- ZnGaInO$_{4}$ in P2/m, no. 10, Zn-on-In antisite defect, with its cations ordered, on the In site with 6 O neighbours at a mean 2.19 Å, net spin 2 μB at charge +1 and 1 μB at charge 0: HISS (remark: one vibration describes it poorly; from an extrapolated curve; such barriers missed their lab check, and real ones can be far lower) Marcus barrier for conduction-band electron capture by the +1 charge state 0.68 eV, classical hole trapping barrier from configuration-coordinate potential energy curves, defect charge 0 before capture 0.14 eV, Marcus activation energy for hole capture by the defect in charge state 0 0.09 eV
- diamond cubic Si, Pt at a substitutional site, net spin 1 μB at charge +1 and 0 μB at charge 0: r2SCAN (remark: the spin is unsure; the carrier changes its orbital on the way; such barriers missed their lab check, and real ones can be far lower) Marcus activation energy for hole capture by the defect in charge state 0 0.01 eV
- wurtzite AlN, Si atom occupying a N lattice site, net spin 1 μB at charge +4 and 2 μB at charge +3: HISS (remark: it has rearranged away from the named sites; one charge is never the lowest (negative U); an unsure charge correction; one vibration describes it poorly; such barriers missed their lab check, and real ones can be far lower) Marcus barrier for conduction-band electron capture by the +4 charge state 1.46 eV, Marcus activation energy for hole capture by the defect in charge state +3 0.01 eV
- 4H-SiC in P63mc, interstitial Ir, net spin 1 μB at charge +2 and 0 μB at charge +1, in a metastable form at charge +1: HISS (remark: one charge is never the lowest (negative U); a lower electronic state was found; other motions may carry the capture; such barriers missed their lab check, and real ones can be far lower) Marcus barrier for conduction-band electron capture by the +2 charge state 0.29 eV